Within ωB97M-V/SMD//B3LYP-D4, the third transition state in the aqueous cleavage of the Ga-O bond of Ga(OH)F(H2O)-OGa(OH)2(H2O) (a cluster model of Ga2O3) by HF with H3O⁺ (3 further explicit waters, etchant at 1 mol/L, its parts already together, a path on which the metal first binds the new group; at this point: Ga-O breaks) is found to have an IAO partial charge of the central Ga of 1.45 e and an IAO charge on the leaving O of -0.68 e.